{"compound": "cleavage of the Ge–Ge bond in Ge(OH)₃-GeH₃ (Ge cluster model) by F⁻ in aqueous solution", "system": "3 further explicit waters, etchant at 1 mol/L, associative path", "method": "LC-ωPBE-D3(BJ)/SMD//B3LYP-D4", "remark": "this method missed its lab check; ωB97M-V's barriers for Ge and SiGe are far above those from measured etch rates", "Gibbs energy barrier at 25 °C (largest rise from the reactants or any minimum reached first) [kJ/mol]": 146.9, "log10 of the Eyring rate per bond in s⁻¹ (25 °C, 1 mol/L of etchant)": -12.9}
{"compound": "silicon-I", "system": "Y at an interstitial site, in its lowest form at each charge", "method": "HSE06", "remark": "the spin is unsure", "transition level above valence band (+1/0) [eV]": 0.93, "pressure coefficient of the transition level's height above the valence band (+1/0) [meV/GPa]": -17, "pressure coefficient of the transition level's depth below the conduction band (+1/0) [meV/GPa]": -1}
{"compound": "gaseous Co(EtCp)2", "method": "PBE0-D3(BJ)", "remark": "a ground state's spin is unsure", "shortest Co-C distance (centre to ligand) [Å]": 2.071, "longest Co-C distance (centre to ligand) [Å]": 2.134, "intrinsic atomic orbital charge on the central Co [e]": 0.92, "Bader charge on the central Co [e]": 0.74}
{"compound": "fcc Cu(111) / 7 atomic planes of Ta-terminated rock-salt TaN(111) / 4 atomic planes of hcp Ru(0001) / fcc Cu(111) junction", "system": "listed from the bottom up, matched at 13:9:12:13 surface cells, strained by up to 1.6%, each crystal's close-packed rows turned from the last one's by 14° then 30° then 16°, the two leads aligned", "method": "r2SCAN", "remark": "this method missed its lab check; an idealized interface; a lower structure may exist", "work of adhesion (between the lower Cu and the TaN) [J/m²]": 4.03, "work of adhesion (between the TaN and the Ru) [J/m²]": 5.94, "work of adhesion (between the Ru and the upper Cu) [J/m²]": 3.31}
{"compound": "aqueous cleavage of the In-O bond of In(OH)2(H2O)-OSn(OH)3 (a cluster model of an oxide of In, Ga, Zn or Sn, such as IGZO or ITO) by HF2⁻", "system": "3 further explicit waters, etchant at 1 mol/L, a path on which the metal first binds the new group", "method": "LC-ωPBE-D3(BJ)/SMD//B3LYP-D4", "remark": "this method missed its lab check; the change with temperature is unreliable; rough, as its top isn't a saddle; the metal has fewer neighbors than in many solids, so may react far more easily than its film; the metal may hold too few waters; ωB97M-V's barriers on metals are below measured ones; forms with a further bridge, which can be much lower, were left out", "log10 of the Eyring rate per bond in s⁻¹ (80 °C, 1 mol/L of etchant)": 8.0}
{"compound": "H loss from Mo(N(CH₃)₂)4* to give Mo(CH₃NCH₂)(N(CH₃)₂)3* and H* on Mo(110) in the presence of 14.3 Si adatoms per nm²", "system": "1.75 nm² cell", "method": "harmonic transition-state theory on optB88-vdW//rev-vdW-DF2", "remark": "the same calculation in rev-vdW-DF2 missed its lab check on clean surfaces' barriers; includes a transfer of charge that depends on the cell, and is probably overstated", "log10 of the forward rate constant in s⁻¹ (200 °C)": 6.2, "log10 of the forward rate constant in s⁻¹ (300 °C)": 7.3, "log10 of the forward rate constant in s⁻¹ (400 °C)": 8.0}
{"compound": "amorphous HfO₂ capacitor with Ti₃AlC(001) electrodes", "system": "O atom (bonded to 1 Al at 1.96 Å, 2 Hf at 2.12 to 2.16 Å and 1 Ti at 2.54 Å; 1.8 Å into the amorphous HfO2 from the electrode's outer plane) in a stack", "method": "r2SCAN ΔSCF", "remark": "atoms' shifts narrowly missed their lab check; one small model of the interface; the stack's own moments are left out; the oxide's binding energies are probably too high", "core-level O 1s binding energy (from the Fermi level, calibrated to one measured line) [eV]": 531.15}
{"compound": "isolated La⁰–Ta⁰ atom pair", "system": "lowest electronic state found, relative to the separate atoms", "method": "scalar-relativistic PBE0", "remark": "not checked against measurements", "interaction energy (0.9 Å apart) [eV]": 483.1, "interaction energy (1 Å apart) [eV]": 303.3}